Sn2GeSi5 (Pm, no. 6) by DFT (PBEsol) => bulk modulus K 70 GPa